Simulation summary

- VSi2 (vanadium disilicide) (P6_222), one C atom captured by the Si monovacancy: PBEsol on rescaled r²SCAN geometries (remark: not checked against measurements) common logarithm of the vacancy content per matrix atom that puts half of the C in C–vacancy complexes at 100 °C -28.1, common logarithm of the vacancy content per matrix atom that puts half of the C in C–vacancy complexes at 400 °C -16.3, common logarithm of the vacancy content per matrix atom that puts half of the C in C–vacancy complexes at 800 °C -10.8